- MoCrP2 (space group Pmn21): DFT (r2SCAN) volume per atom 14.1 Å³ per atom
- Ca8P5Se (space group I-4): r²SCAN+rVV10 volume per atom 23.6 Å³ per atom
- RaCoO2 (space group Cmcm): DFT (r2SCAN) volume per atom 16.7 Å³ per atom
- ZrPd6Zn (space group P4/mmm): DFT (r2SCAN) volume per atom 15.3 Å³ per atom
- lithium gadolinium molybdate (space group P2/c): DFT (r2SCAN) volume per atom 12.3 Å³ per atom
- YCoC2 (space group Amm2): DFT (r2SCAN) volume per atom 11.9 Å³ per atom
- ZrPtZn5 (space group P4/mmm): DFT (r2SCAN) volume per atom 16.6 Å³ per atom
- lithium zirconium nitride (space group P-3m1): hybrid DFT (HSE06) volume per atom 10.0 Å³ per atom